DFT results

Ge1 In1 Se3 (R-3) by r2SCAN+rVV10 -> pressure dependence of the mean index of refraction d⟨n⟩/dP 73.00 10⁻³ per GPa, maximum stress-optic constant C 101.85 per TPa, maximum acousto-optical figure of merit n⁶p²/(ρv³) for longitudinal sound waves 1197.11 10⁻¹⁵ s³/kg, largest Brillouin scattering figure of merit n⁷p²/ρv 3666 10⁻⁹ m² s/kg
calciotantite (CaTa4O11) by r2SCAN+rVV10 -> pressure dependence of the mean index of refraction d⟨n⟩/dP -0.36 10⁻³ per GPa, maximum stress-optic constant C 22.82 per TPa, maximum acousto-optical figure of merit n⁶p²/(ρv³) for longitudinal sound waves 2.48 10⁻¹⁵ s³/kg, largest Brillouin scattering figure of merit n⁷p²/ρv 176 10⁻⁹ m² s/kg
Be2GeSiN4 (Pc) by r2SCAN+rVV10 -> pressure dependence of the mean index of refraction d⟨n⟩/dP -1.10 10⁻³ per GPa, maximum stress-optic constant C 2.40 per TPa, maximum acousto-optical figure of merit n⁶p²/(ρv³) for longitudinal sound waves 0.56 10⁻¹⁵ s³/kg, largest Brillouin scattering figure of merit n⁷p²/ρv 2.8 10⁻⁹ m² s/kg
cubic BaZrO3 (Pm-3m) by r2SCAN+rVV10 -> pressure dependence of the mean index of refraction d⟨n⟩/dP 0.21 10⁻³ per GPa, maximum stress-optic constant C 3.65 per TPa, maximum acousto-optical figure of merit n⁶p²/(ρv³) for longitudinal sound waves 0.31 10⁻¹⁵ s³/kg, largest Brillouin scattering figure of merit n⁷p²/ρv 31.9 10⁻⁹ m² s/kg
Dy2 Se2 Te1 (Pnma) by r2SCAN+rVV10 -> pressure dependence of the mean index of refraction d⟨n⟩/dP 29.76 10⁻³ per GPa, maximum stress-optic constant C 22.02 per TPa, maximum acousto-optical figure of merit n⁶p²/(ρv³) for longitudinal sound waves 95.41 10⁻¹⁵ s³/kg, largest Brillouin scattering figure of merit n⁷p²/ρv 3146.9 10⁻⁹ m² s/kg
Cu2 S3 Se1 Si1 Zn1 (P1) by r2SCAN+rVV10 -> pressure dependence of the mean index of refraction d⟨n⟩/dP 1.25 10⁻³ per GPa, maximum stress-optic constant C 29.13 per TPa, maximum acousto-optical figure of merit n⁶p²/(ρv³) for longitudinal sound waves 6.16 10⁻¹⁵ s³/kg, largest Brillouin scattering figure of merit n⁷p²/ρv 270 10⁻⁹ m² s/kg
Ga2 In1 Te3 (C2/m) by r2SCAN+rVV10 -> pressure dependence of the mean index of refraction d⟨n⟩/dP 137.19 10⁻³ per GPa, maximum acousto-optical figure of merit n⁶p²/(ρv³) for longitudinal sound waves 2673.77 10⁻¹⁵ s³/kg, largest Brillouin scattering figure of merit n⁷p²/ρv 27206 10⁻⁹ m² s/kg
CuAlBr4 (P-42c) by r2SCAN+rVV10 -> pressure dependence of the mean index of refraction d⟨n⟩/dP 42.94 10⁻³ per GPa, maximum stress-optic constant C 31.66 per TPa, maximum acousto-optical figure of merit n⁶p²/(ρv³) for longitudinal sound waves 44.85 10⁻¹⁵ s³/kg, largest Brillouin scattering figure of merit n⁷p²/ρv 517 10⁻⁹ m² s/kg
Cd1 Mg2 S4 Zn1 (Pmn2_1) by r2SCAN+rVV10 -> pressure dependence of the mean index of refraction d⟨n⟩/dP 1.34 10⁻³ per GPa, maximum stress-optic constant C 13.4 per TPa, maximum acousto-optical figure of merit n⁶p²/(ρv³) for longitudinal sound waves 0.77 10⁻¹⁵ s³/kg, largest Brillouin scattering figure of merit n⁷p²/ρv 46.2 10⁻⁹ m² s/kg
CaGe2O5 (P-1) by r2SCAN+rVV10 -> pressure dependence of the mean index of refraction d⟨n⟩/dP -0.05 10⁻³ per GPa, maximum stress-optic constant C 6.65 per TPa, maximum acousto-optical figure of merit n⁶p²/(ρv³) for longitudinal sound waves 0.67 10⁻¹⁵ s³/kg, largest Brillouin scattering figure of merit n⁷p²/ρv 11.6 10⁻⁹ m² s/kg
Cu1 Ga1 Mg2 S4 (Pmn2_1) by r2SCAN+rVV10 -> pressure dependence of the mean index of refraction d⟨n⟩/dP 1.66 10⁻³ per GPa, maximum stress-optic constant C 14.94 per TPa, maximum acousto-optical figure of merit n⁶p²/(ρv³) for longitudinal sound waves 1.17 10⁻¹⁵ s³/kg, largest Brillouin scattering figure of merit n⁷p²/ρv 91.0 10⁻⁹ m² s/kg
Hf2 O6 Ti1 (Pbcn) by r2SCAN+rVV10 -> pressure dependence of the mean index of refraction d⟨n⟩/dP 1.62 10⁻³ per GPa, maximum stress-optic constant C 12.48 per TPa, maximum acousto-optical figure of merit n⁶p²/(ρv³) for longitudinal sound waves 1.67 10⁻¹⁵ s³/kg, largest Brillouin scattering figure of merit n⁷p²/ρv 52.0 10⁻⁹ m² s/kg